Crystal	Space group	Functional	Result
rhombohedral Sr2NiPt	R3m	r2SCAN+rVV10	Ni 3d PDOS per atom integrated over occupied states 9.0; Ni 3d-band center vs. EF (occupied states) -1.60 eV; Pt 5d PDOS per atom integrated over occupied states 9.3; Pt 5d-band center vs. EF (occupied states) -3.51 eV
tetragonal SrMg4In8	I4/mmm	r2SCAN	In 5s PDOS per atom integrated over occupied states 1.4; In 5s-band center vs. EF (occupied states) -5.21 eV; In 5p PDOS per atom integrated over occupied states 2.4; In 5p-band center vs. EF (occupied states) -3.03 eV